Calculated properties

When the reaction [C4H9S]* + AlH3(NMe3) → H* + [C4H9S]AlH2(NMe3) (AlH3(NMe3) = trihydrido(trimethylamine)aluminium) at a full inhibitor layer of butanethiol (bound by BuSH → C4H9S* + ½ H2; 5.6 per nm²) on clean TiN(100) (1.78 nm² periodic slab, gas held at 10 Pa) is calculated with transition-state theory on optB88-vdW//r2SCAN+rVV10 (remark: not checked against measurements; a higher saddle may lie on the way; from a constrained structure, not a true saddle; other bonds change too; the reference layer relaxed to a lower form; the top is only an upper limit; the top may be a constrained point on the way into the layer; with estimated vibrations), the log10 of the net rate per site in s⁻¹ at 150 °C, ignoring competing reactions is -20.4, the log10 of the net rate per site in s⁻¹ at 250 °C, ignoring competing reactions is -16.5 and the log10 of the net rate per site in s⁻¹ at 350 °C, ignoring competing reactions is -13.8.
We ran transition-state theory on r2SCAN+rVV10 on the reaction Hf(NMe2)4 → Hf(NMe2)3* + NMe2* (Hf(NMe2)4 = tetrakis(dimethylamido)hafnium) at a full inhibitor layer of aniline (bound by aniline → C6H6N* + H*; 1.7 per nm²), less one molecule per cell, on bare amorphous HfO2 (1.19 nm² cell, gas at 10 Pa) (remark: not checked against measurements; from a constrained structure, not a true saddle; one patch of a glass that a learned potential made; other bonds change too; the constraint may raise the top; the reference layer relaxed to a lower form; with estimated vibrations) and found that its log10 of the net rate per site in s⁻¹ at 150 °C, ignoring competing reactions is 0.6, its log10 of the net rate per site in s⁻¹ at 250 °C, ignoring competing reactions is 3.0 and its log10 of the net rate per site in s⁻¹ at 350 °C, ignoring competing reactions is 3.9.
When the reaction O-H* + Ru(EtCp)2 → O-Ru(EtCp)* + EtCpH (Ru(EtCp)2 = bis(ethylcyclopentadienyl)ruthenium) at a full inhibitor layer of 2,2,6,6-tetramethyl-3,5-heptanedione (enol) (bound by Hthd + OH* → C11H19O2* + H2O; 1.4 per nm²) on amorphous SiO$_{2}$ with 4.1×10¹⁴ OH/cm² (1.45 nm² periodic slab, gas held at 10 Pa) is calculated with transition-state theory on optB88-vdW//r2SCAN+rVV10 (remark: not checked against measurements; one patch of a glass that a learned potential made; the reference layer relaxed to a lower form; the slab has a lower form; with estimated vibrations), the log10 of the net rate per site in s⁻¹ at 150 °C, ignoring competing reactions is -27.4, the log10 of the net rate per site in s⁻¹ at 250 °C, ignoring competing reactions is -22.6 and the log10 of the net rate per site in s⁻¹ at 350 °C, ignoring competing reactions is -19.4.
We ran transition-state theory on optB88-vdW//r2SCAN+rVV10 on the reaction HfCl4 → HfCl3* + Cl* at a full inhibitor layer of thiophene (bound by thiophene → C4H3S* + ½ H2; 4.7 per nm²) on Cu (111), bare (1.48 nm² periodic slab, gas held at 10 Pa) (remark: not checked against measurements; the inhibitors move aside, over an unknown barrier; the product can fall back, so it assumes a further step that takes 1 s; with estimated vibrations) and found that its log10 of the net rate per site in s⁻¹ at 150 °C, ignoring competing reactions is -22.4, its log10 of the net rate per site in s⁻¹ at 250 °C, ignoring competing reactions is -20.4 and its log10 of the net rate per site in s⁻¹ at 350 °C, ignoring competing reactions is -19.1.
When the reaction SiH3(NSi2H6) → SiH3(NSi2H6)* (between the inhibitors) at a full inhibitor layer of aniline (bound by aniline → C6H6N* + ½ H2; 2.7 per nm²) on W (110), bare (1.48 nm² periodic slab, gas held at 10 Pa) is calculated with transition-state theory on optB88-vdW//r2SCAN+rVV10 (remark: not checked against measurements; from a constrained structure, not a true saddle; the inhibitors move aside, over an unknown barrier; the top may be a constrained point on the way into the layer; with estimated vibrations), the log10 of the net rate per site in s⁻¹ at 150 °C, ignoring competing reactions is 3.7, the log10 of the net rate per site in s⁻¹ at 250 °C, ignoring competing reactions is -0.1 and the log10 of the net rate per site in s⁻¹ at 350 °C, ignoring competing reactions is -2.9.